First-principles data

DFT-HSE06 gives BaTiN2 (space group P4/nmm) a computed min. direct gap of 1.97 eV. a learned potential, quasi-harmonic to first order, on a structure that the potential relaxed and DFT didn't gives Tm3Zn11 (space group Immm) an orientationally averaged coefficient of linear thermal expansion α at room temperature from a machine-learned interatomic potential of 17.5 ppm/K, a mean Grüneisen constant at room temperature using a machine-learned force field of 1.79, a (∂P/∂T)_V at room temperature from a machine-learned interatomic potential of 4.12 MPa/K, an α_a(300 K) from a machine-learned interatomic potential of 12.8 ppm/K, a linear thermal expansion coefficient along the b axis at room temperature from a machine-learned potential of 24.0 ppm/K and an α_c (300 K, MLIP) of 15.7 ppm/K.